Calculated properties

| Crystal | Space group | Method | Remark | Result |
|---|---|---|---|---|
| Ho4O4S3 | No. 38 | r2SCAN+rVV10 | 4f moments left out | net moment 0.0 μB/atom |
| Cd2MnO4 | No. 55 | r2SCAN+rVV10 | - | density 7.20 g/cm³; energy above competing phases 28 meV/atom; cohesive energy 4.13 eV/atom |